Simulation summary

C at the Σ5 (210)[001] symmetric tilt grain boundary in fcc Cu, most stable site, one solute atom per 0.86 nm² by DFT (r2SCAN) => minimum C-Cu distance from the solute 2.04 Å, Bader charge of the carbon solute -0.99 e, V_Vor(C solute) 8.3 Å3